{"formula": "amorphous WO3 surface bearing 4.1 OH groups per square nanometer, a model of the native oxide on W metal", "case": "reaction C4H9S* → C4H8 + S* + H* at a full inhibitor layer of butanethiol (bound by BuSH + OH* → C4H9S* + H2O; 4.1 per nm²), in-plane cell area 1.46 nm²", "xc": "r²SCAN+rVV10", "remark": "one patch of a glass that a learned potential made", "Bader net atomic charge of the reacting O at the saddle point [e]": -0.96, "Bader net atomic charge of the reacting S at the saddle point [e]": -0.53, "Bader net atomic charge of the reacting H at the saddle point [e]": 0.44}
{"formula": "isolated H⁰–Ir⁰ atom pair", "case": "energy: CM frame, scattering: classical, potential: repulsive part, state: lowest found", "xc": "scalar-relativistic LDA", "remark": "not checked against measurements", "momentum-transfer cross section at 100 eV [Å²]": 1.16, "momentum-transfer cross section at 300 eV [Å²]": 0.589, "momentum-transfer cross section at 1000 eV [Å²]": 0.231, "momentum-transfer cross section at 3000 eV [Å²]": 0.0854}
{"formula": "reduced-density amorphous InGaZnO4 (ρ = 5.24 g cm⁻³)", "case": "Ga atom (bonded to 4 O; 3.91 Å from the defect) at interstitial H (charge +1; as a hydroxyl; nearest metals In at 2.6 Å, Zn at 2.7 Å, Zn at 2.7 Å, Zn at 2.7 Å and Ga at 3.3 Å)", "xc": "r2SCAN", "remark": "not checked against measurements; a learned potential made the glass; without the cell's charged background, about 0.2 eV higher per unit of positive charge; with the core hole its sign may differ", "initial-state contribution to the Ga 1s binding energy shift from the average over Ga atoms in the defect-free film [eV]": -0.12, "Ga 1s binding energy shift in the initial-state approximation, relative to the same atom without the defect [eV]": 0.02}
{"formula": "dissociative attachment process e + WFCl → F + WCl⁻ in the gas phase", "xc": "CCSD(T)//ωB97X-D3(BJ)", "remark": "not checked against measurements; a ground state's spin is unsure", "thermochemical onset at 0 K [eV]": 4.35}
{"formula": "α-cristobalite SiO2(101) with 4.9 single silanols per nm²", "case": "band of the bend of OH bonded to Si (mixed with the Si-O stretch of OH bonded to Si; the lower in wavenumber of 2 such; 3 modes per cell) at the reacting site before the step O-H* + Si(nPr)Cl3 → O-Si(nPr)Cl2* + HCl, 1.6 nm² cell", "xc": "r²SCAN+rVV10", "remark": "such values missed their lab check in r2SCAN+rVV10", "ω_harm (intensity-weighted mean) [cm-1]": 912, "harmonic frequency of the deuterated isotopologue (D replacing H) [cm-1]": 779}
{"formula": "SiH2SiH2* → 2 SiH2* on the Si-terminated TiSi(210) surface (b < c < a)", "xc": "optB88-vdW//rev-vdW-DF2", "remark": "not checked against measurements", "reaction energy E_rxn, non-interacting separate adsorbates [eV]": 0.36}
{"formula": "4H-carborundum", "case": "C-site B (BC), quasi-cubic C site, spin moment 1 μB in charge state 0 and 0 μB in charge state -1", "xc": "HSE06 + one-dimensional multiphonon theory", "remark": "from an extrapolated curve; near or past the s-wave limit, so it only shows fast capture; such values missed their lab check badly, and real capture can be far faster", "direct non-radiative multiphonon capture cross-section for holes at room temperature, defect initially in charge state -1 [cm²]": 3.3e-13, "direct non-radiative multiphonon capture cross-section for holes at 150 K, defect initially in charge state -1 [cm²]": 6.2e-13, "direct non-radiative multiphonon capture cross-section for holes at 450 K, defect initially in charge state -1 [cm²]": 2.4e-13, "hole capture coefficient Cp at room temperature by direct multiphonon capture, initial charge state -1 [cm³/s]": 3e-06, "thermal activation energy of σp near 300 K, hole capture by the defect in charge state -1 [eV]": -0.02}
{"formula": "TiSi2", "sg": "Cmcm", "case": "0.2 at.% excess Si", "xc": "RPBE + transition-state theory with r²SCAN vibrations", "remark": "the same calculation in r2SCAN missed its lab check on diffusion in compounds; leaves out a mechanism that could be faster; a lower path may exist", "activation energy for net-transport (non-tracer) diffusion of Ti along the c axis at 300 °C [eV]": 3.39, "lg D of Ti parallel to c at 100 °C, mass-transport diffusivity rather than tracer diffusivity, D in cm² s⁻¹": -46.3, "lg D of Ti parallel to c at 300 °C, mass-transport diffusivity rather than tracer diffusivity, D in cm² s⁻¹": -30.3, "lg D of Ti parallel to c at 400 °C, mass-transport diffusivity rather than tracer diffusivity, D in cm² s⁻¹": -25.9}